Computed values

[DFT (LDA)] 4H-GaAs (space group P6_3mc): heat of formation = -0.32 eV atom⁻¹; vs experimental value: GaAs (F-43m): formation enthalpy -17 kcal/mol (298 K)
[DFT-r2SCAN] Sc4Ta2C5 (space group C2/m), dilute O solute: E_sol(O_C) = -7.78 eV, ΔH_sol(O on C site) at saturation = -0.94 eV, misfit volume of substitutional oxygen on the carbon sublattice = -6.5 Å3